Computed values

Q: What does DFT (PBEsol) give for diffusion of the interstitial B along the (211) twin boundary in θ-CuAl2 (remark: not checked against measurements)?
A: The defect formation energy at the boundary minus that of the same defect in bulk CuAl2 is -0.64 eV.

Task: estimate the r2SCAN meta-GGA result for diffusion of the pair of substitutional Cl and a vacancy on Al sites along the coincidence interface of Al-terminated θ-CuAl2(001) with O-terminated α-quartz SiO2(0001) (matched at 3:5 surface cells, rotated by 15°, SiO2 strained by 3.5% and -0.4%) (remark: this method missed its lab check; an idealized interface).
Answer: defect formation energy at the boundary minus that of the same defect in bulk CuAl2 -3.51 eV